| Crystal | Symmetry | System | Theory | Remark | Isotropic ¹⁷⁷Hf hyperfine coupling a [MHz] | Axial ¹⁷⁷Hf hyperfine coupling b (A∥ = a + 2b) [MHz] |
|---|---|---|---|---|---|---|
| monoclinic hafnia | - | In dopant on a Hf site paired with an O-site vacancy, charge -2, spin 1/2, on the O site with 3 Hf at a mean 2.08 Å, about C1 symmetry, nucleus: Hf with 7 O at 2.04 to 2.26 Å, 5.8 Å from the atom with the most spin | PBEsol on HSE06 geometries | hardly checked against measurements for such a metal; the orbital term is left out, and may be large; the isotropic part lacks core polarization | 9.39 | -0.49 |
| HfSiO4 | I41/amd | vacancy of Si, charge -2, spin 1, about C2 symmetry, nucleus: Hf with 8 O at 1.93 to 2.37 Å, 4.42 Å from the atom with the most spin, mean of 2 alike | DD-PBE0 on HSE06 geometries | this charge is never the stable one; the isotropic part lacks core polarization | 2.80 | 0.35 |
| HZO | Pc | Ge dopant on a Hf site, polar orthorhombic phase, Hf and Zr in alternate (001) planes, charge -1, spin 1/2, about C1 symmetry, nucleus: Hf with 7 O at 2.07 to 2.26 Å, 3.49 Å from the atom with the most spin | HSE06 | this charge is never the stable one; the isotropic part lacks core polarization | 7.45 | 0.93 |